## rhombohedral InSnSe3 in R-3, rhombohedral
r2SCAN+rVV10 results
K0: 33 GPa

## (110)-oriented spinel magnesium gallium oxide surface in Fd-3m, cubic
r²SCAN results
specific surface energy: 1.7 J m-2

## hexagonal AlGeO3 in P6_3/mcm, hexagonal
HSE results
average volume per atom: 12 Å^3/atom

## rhombohedral Pb2Ce2N2Se3 in R-3m, rhombohedral
r²SCAN results
calculated E_gap: 0.6 eV

## CrB-type yttrium monosilicide
r²SCAN results
shear elastic modulus: 70 GPa
E-modulus: 168 GPa

## (100)-oriented cubic InTe3 surface in Im-3m, cubic
r2SCAN+rVV10 results
specific surface energy: 0.3 J m-2

## tetragonal BePt2S3 in I-4m2, tetragonal, carriers: both
HSE06 with spin-orbit coupling where it matters, over all directions results
conduction-band effective mass: 0.45 m0

## Ag2V2Te3 in P63/mmc, temperature: 300
r²SCAN results
proportion of heat-carrying phonon scattering due to four-phonon interactions in an r2SCAN BTE calculation at 300 K: 13.2 %
phonon mean free path at which the normalized cumulative κL reaches 0.5 (BTE with r2SCAN, T = 300 K): 18.1 nm